SiH(NMe2)3 adsorbed on a free sheet of graphene, coverage 0.77 per nm², intact | r2SCAN+rVV10 | shortest non-bonded adsorbate H to surface C distance: 2.79 Å